Formula  Symmetry  Case  Functional  Computed maximum bandgap in the neighbourhood of the Fermi energy [eV]  Computed energy of the lowest unoccupied state relative to the highest occupied state [eV]  experimental value
chalcopyrite ZnSiP2  I-42d  B substituting for Si, 1 in 8  HSE06  1.922  0.000  undoped ZnSiP2 (chalcopyrite, I-42d): band gap = 2.07 eV